Calculated properties

Calculations on the C–vacancy complex in Ni (nickel) [Fm3̄m, No. 225] (FM order, equilibrium vacancy population, CH₄/H₂ mixture at 1 bar per gas, ignoring compound formation) with RPBE (remark: not checked against measurements) yield a base-10 logarithm of the solid solubility of carbon at 100 °C in atoms per matrix atom of -33.5, a base-10 logarithm of the solid solubility of carbon at 400 °C in atoms per matrix atom of -15.9 and a base-10 logarithm of the solid solubility of carbon at 800 °C in atoms per matrix atom of -7.5.